Calculated properties

Compound & Symmetry & System & Functional & Result \\
\hline
rhombohedral GeSb2STe3 & R3m, No. 160 & - & rev-vdW-DF2 & lattice constant a 4.190 Å; lattice constant c 39.85 Å \\
L12 Fe3Pt & Pm-3m & Co substituting for Fe, 4.17% Co & PBE & lattice constant a 3.730 Å; mean distance from the doped site to its 12 nearest neighbours 2.606 Å; change in volume per atom -0.158 % \\
monoclinic InGa2P3 & Cm, No. 8 & Mg-for-In substitution, under -3.6% of biaxial strain in the (11-20) plane ({110} on the underlying cubic axes), 11.1% Mg & PBE & lattice constant a 6.677 Å; lattice constant b 4.089 Å; lattice constant c 9.479 Å; mean distance from the doped site to its 4 nearest neighbours 2.435 Å; change in volume per atom -0.168 % \\
MgHgS2 & P-4m2 & Al substituting for Hg, 1 in 8 & PBE & lattice constant a 4.156 Å; lattice constant c 5.725 Å; mean distance from the doped site to its 4 nearest neighbours 2.306 Å; change in volume per atom -0.592 % \\